We ran GFN1-xTB (tight binding) on ordered InP0.8As0.2 (R3m, rhombohedral) and found that its cell volume per atom is 26.9 Å³/atom.